Computed values

Crystal & Case & Theory & Average formation energy per adsorbed species at 0.9 per square nanometre, relative to CH4 and H2 in the gas phase [eV] & Average formation energy per adsorbed species at 3.4 per square nanometre, relative to CH4 and H2 in the gas phase [eV] & Average formation energy per adsorbed species at 5.2 per square nanometre, relative to CH4 and H2 in the gas phase [eV] & Average formation energy per adsorbed species at 6.9 per square nanometre, relative to CH4 and H2 in the gas phase [eV] & Average formation energy per adsorbed species at 7.7 per square nanometre, relative to CH4 and H2 in the gas phase [eV] & Average formation energy per adsorbed species at 8.6 per square nanometre, relative to CH4 and H2 in the gas phase [eV] \\
\hline
an adlayer of CH on Rh(100) & 1.16 nm² cell & RPBE//rev-vdW-DF2 & 0.75 & 0.74 & 0.78 & 0.81 & 0.93 & 1.03 \\